Crystal; Symmetry; Functional; Remark; DOS within ~0.4 eV of EF [states/eV per atom]
ordered VW₀.₅Mo₀.₅Te₄; Pmm2; DFT (PBEsol); doubtful; 0.534
TaW7N8; Fmm2; LAK; -; 0.459